{"compound": "ordered Ga0.8Al0.2Sb", "space_group": "No. 119", "method": "MACE-MPA-0+D3(BJ) (machine-learned potential)", "C44 [GPa]": 37.36, "Poisson's ratio ν_H in the Hill approximation": 0.300, "Vickers hardness predicted by an empirical model [GPa]": 3.894, "longitudinal acoustic velocity (polycrystalline average) [km s⁻¹]": 4.130, "aggregate shear-wave velocity V_S [km s⁻¹]": 2.209, "θ_D from elastic constants [K]": 239.8}